{"compound": "YbAg3Cl6", "space_group": "P-1", "method": "r2SCAN+rVV10", "net magnetic moment [μB per atom]": 0.00}
{"compound": "Sr₆Ir₅O₁₅", "space_group": "R32", "method": "r2SCAN shifted to the HSE06 gap", "refractive index at 589 nm (across c)": 2.13, "refractive index at 589 nm (along c)": 8.78}
{"compound": "Mg₃Zr₄", "space_group": "I4/mmm", "method": "r2SCAN", "formation energy [eV per atom]": -0.01}
{"compound": "Ca₄Cu₅Sn₃", "space_group": "Cm", "method": "r2SCAN", "plasma frequency [eV]": 2.63, "rms Fermi velocity [×10⁵ m/s]": 4.32, "resistivity times mean free path [×10⁻¹⁶ Ω m²]": 36.6, "lowest plasma frequency [eV]": 1.74, "highest plasma frequency [eV]": 3.40, "resistivity times mean free path along best axis [×10⁻¹⁶ Ω m²]": 22.5}
{"compound": "ZnCoF5", "space_group": "C2/c", "method": "r2SCAN+U", "quadrupole coupling size (Co) [MHz]": 175, "highest NQR line (Co) [MHz]": 36.8}
{"compound": "ordered SnSe₁.₅S₀.₅", "space_group": "P-1", "method": "r2SCAN+rVV10", "mean Bader charge (Sn) [e]": 1.46, "mean Bader charge (Se) [e]": -0.68, "mean Bader charge (S) [e]": -0.86}
{"compound": "La₆TcI₁₀", "space_group": "P-1", "method": "r2SCAN+rVV10", "electrons per atom (filled shells, La 5d)": 2.0, "band centre from the valence band top (filled shells, La 5d) [eV]": -2.66, "electrons per atom (filled shells, La 4f)": 0.2, "band centre from the valence band top (filled shells, La 4f) [eV]": -2.01, "electrons per atom (filled shells, Tc 4d)": 6.2, "band centre from the valence band top (filled shells, Tc 4d) [eV]": -1.37}
{"compound": "BaV₂As₂", "space_group": "I4/mmm", "method": "r2SCAN", "formation energy [eV per atom]": -0.88}
{"compound": "Na2PbUS4", "space_group": "P2/m", "method": "r2SCAN", "electrons per atom (filled shells, Pb 6s)": 1.9, "band centre from the valence band top (filled shells, Pb 6s) [eV]": -7.11, "electrons per atom (filled shells, Pb 6p)": 1.5, "electrons per atom (filled shells, U 6d)": 2.3, "electrons per atom (filled shells, U 5f)": 2.9, "band centre from the valence band top (filled shells, U 5f) [eV]": -0.93}
{"compound": "Sc₆AgAl₂", "space_group": "P4₂/mnm", "method": "r2SCAN", "formation energy [eV per atom]": -0.24}
{"compound": "Fe₁₀OF₁₉", "space_group": "Amm2", "method": "r2SCAN+U", "nearest neighbours (Fe–O) [Å]": 1.82, "nearest neighbours (Fe–F) [Å]": 1.99}
{"compound": "MgMn4Sn6", "space_group": "I-42m", "system": "119Sn Mössbauer spectrum", "method": "r2SCAN", "mean isomer shift against CaSnO3 or SnO2 [mm/s]": 2.23}
{"compound": "Sc3Co2In3", "space_group": "Immm", "method": "r2SCAN", "largest spin moment within a sphere [μB]": 1.50}
{"compound": "Ba₂CaCuNi₂F₁₄", "space_group": "C2/c", "method": "r2SCAN+U", "quadrupole coupling size (Ca) [MHz]": 2.23, "highest NQR line (Ca) [MHz]": 0.447, "field gradient Vzz (Cu) [×10²¹ V/m²]": -21.0, "field gradient's asymmetry (Cu)": 0.19, "quadrupole coupling size (Cu) [MHz]": 112, "highest NQR line (Cu) [MHz]": 56.1}
{"compound": "Mg₈In", "space_group": "I4/mmm", "method": "r2SCAN", "resistivity times mean free path along worst axis [×10⁻¹⁶ Ω m²]": 12.5}
{"compound": "CsPaIrO₆", "space_group": "Imma", "method": "r2SCAN", "energy above hull [meV/atom]": 29, "cohesive energy [eV/atom]": 5.62, "density [g/cm³]": 6.88, "formation energy with spin-orbit coupling [eV/atom]": -2.179}
{"compound": "ZrGeO4", "space_group": "I41/a", "method": "r2SCAN", "bulk over shear modulus": 2.33, "longitudinal sound speed [km/s]": 7.71, "transverse sound speed [km/s]": 4.03, "mean sound speed [km/s]": 4.51, "Debye temperature [K]": 613, "minimum lattice thermal conductivity [W/(m K)]": 1.8}
{"compound": "K₂Tl₁₂O₇", "space_group": "P-3", "method": "r2SCAN+rVV10", "mean Bader basin volume (K) [Å³]": 19.8, "mean Bader basin volume (Tl) [Å³]": 28.6, "mean Bader basin volume (O) [Å³]": 13.5}
{"compound": "Cs₂SbCl₇", "space_group": "Fm-3m", "method": "r2SCAN", "r2SCAN gap without the coupling [eV]": 0.88}
{"compound": "Sc₄HfP₅", "space_group": "Immm", "method": "r2SCAN", "reflectance (450 nm) [%]": 40, "reflectance (550 nm) [%]": 41, "reflectance (633 nm) [%]": 38, "reflectance (650 nm) [%]": 38}
{"compound": "NiPd₂Sn₈", "space_group": "P-1", "method": "r2SCAN", "volume [Å³ per atom]": 23.8}
{"compound": "Zr₂Co₃Ga", "space_group": "P6₃/mmc", "method": "r2SCAN", "shear modulus [GPa]": 72.5, "Young's modulus [GPa]": 186, "Poisson ratio": 0.28, "density [g/cm³]": 8.08, "hydrostatic bulk modulus [GPa]": 142, "universal anisotropy index": 0.57}
{"compound": "Ba₄Zn₃In", "space_group": "Pmm2", "method": "r2SCAN", "formation energy [eV per atom]": -0.27}
{"compound": "Ta₆MoPd", "space_group": "I4/mmm", "method": "r2SCAN", "permittivity at 633 nm (ε1)": -5.8, "permittivity at 633 nm (ε2)": 27}
{"compound": "Pt₂GaSn", "space_group": "P2₁/m", "method": "r2SCAN", "elastic constant (C44) [GPa]": 61.8, "elastic constant (C55) [GPa]": 32.6, "elastic constant (C66) [GPa]": 71.2, "elastic constant (C15) [GPa]": -20.3, "elastic constant (C25) [GPa]": -14.2, "elastic constant (C35) [GPa]": -13.0}
{"compound": "LaPtIn₄", "space_group": "Cmcm", "method": "r2SCAN", "nearest neighbours (Pt–In) [Å]": 2.67, "nearest neighbours (In–In) [Å]": 2.98, "nearest neighbours (La–In) [Å]": 3.22}
{"compound": "Li2CrV(P2O7)2", "space_group": "P1", "method": "HSE06", "sizes of the largest moments within atomic spheres (Cr) [μB]": 2.45, "sizes of the largest moments within atomic spheres (V) [μB]": 1.55}
{"compound": "GeVF₄", "space_group": "Pmn2₁", "method": "r2SCAN+U", "magnetisation [T]": 0.42}
{"compound": "Cs₃Ag₂HgCl₉", "space_group": "P-3m1", "method": "r2SCAN+rVV10", "plasma frequency [eV]": 2.12, "rms Fermi velocity [×10⁵ m/s]": 4.23, "resistivity times mean free path [×10⁻¹⁶ Ω m²]": 50.9, "lowest plasma frequency [eV]": 2.04, "highest plasma frequency [eV]": 2.16, "resistivity times mean free path along best axis [×10⁻¹⁶ Ω m²]": 50.3}
{"compound": "Ca2AgAl", "space_group": "P21/m", "method": "r2SCAN", "daylight through a 10 nm film [%]": 43, "width of hyperbolic range [eV]": 0.00, "mean interband ε2 from 800 to 2500 nm": 38}
{"compound": "LaYPtAu", "space_group": "Amm2", "method": "r2SCAN", "width of hyperbolic range [eV]": 0.00, "mean interband ε2 from 800 to 2500 nm": 33}
{"compound": "BaCa2VF8", "space_group": "P2/m", "method": "r2SCAN+U", "volume [Å³ per atom]": 14.6}